Computed values

RPBE at r2SCAN's lattice predicts that the O_C-P_Si complex in 4H-silicon carbide (4H, q = +2, Cs symmetry) has an average P–C bond length over 3 bonds to the defect P of 1.792 Å and an average O–Si bond length over 3 bonds to the defect O of 1.855 Å.